Simulation summary

compound  system  method  remark  result
clean Mo(110)  surface Mo atom (bonded to 10 Mo, and to 2 C of the adsorbate; level with the adsorbate-free surface's top heavy atom; one of 2 alike) beside the adsorbed product of the step W(CO)5* → W(CO)4* + CO* (earlier: W(CO)6 dissociates at its bond to CO), areal coverage of 0.89 per square nanometer  r2SCAN ΔSCF on r2SCAN+rVV10 geometries  its lab check passed, but had no case like this; the product may have lower forms  core-level Mo 3d5/2 binding energy (from the Fermi level, calibrated to one measured line) 227.61 eV; core-level Mo 3d5/2 binding-energy shift (relative to the substrate's own line) -0.29 eV; initial-state part of the Mo 3d5/2 shift (relative to the substrate's own line) -0.29 eV; final-state (screening) part of the Mo 3d5/2 shift (relative to the substrate's own line) 0.00 eV
monoclinic HfO2(010) between Mo(110) electrodes  Mo atom (bonded to 14 Mo at 2.67 to 3.19 Å; 4.4 Å into the electrode from the electrode's outer plane) in a stack  r2SCAN ΔSCF  atoms' shifts narrowly missed their lab check; one small model of the interface  core-level Mo 3d5/2 binding energy (from the Fermi level, calibrated to one measured line) 228.13 eV; core-level Mo 3d binding-energy shift (relative to the mean line inside the electrode) -0.01 eV
α-cristobalite SiO2(101) with 4.9 Q³ silanols/nm²  Mo atom (in Cl2H2MoO2; bonded to 2 O and 2 Cl, and to O of the surface) of the adsorbed product of the step O-MoCl3(OH)* + H2O → O-MoCl2(OH)2* + HCl (earlier: MoCl5 binds at O-H and loses Cl as HCl, then H2O replaces the grafted group's Cl with OH, releasing HCl), areal coverage of 0.61 per square nanometer  HSE06 ΔSCF on r2SCAN+rVV10 geometries  its lab check passed, but had no case like this; its calibration, in a metal, may not carry over; the product may have lower forms; about the mean of a spin-split line; functionals disagree widely; less sure for a transition metal in a compound  core-level Mo 3d5/2 binding energy (from the vacuum level of the adsorbate-free surface, calibrated to one measured line) 239.28 eV
H/Si(110) (1 ML, one H on each top Si)  Mo atom (in Cl2HMoO2; bonded to 2 O, H and 2 Cl) of reacted MoO2Cl2 (turned into Cl2HMoO2 (with H from the slab, on Si)), areal coverage of 0.80 per square nanometer  PBEsol ΔSCF on r2SCAN+rVV10 geometries  its lab check passed, but had no case like this; its calibration, in a metal, may not carry over; other products may be lower; less sure, as electrons probably drifted into a level that the hole pulls down; less sure for a transition metal in a compound  core-level Mo 3d5/2 binding energy (from the vacuum level of the adsorbate-free surface, calibrated to one measured line) 235.34 eV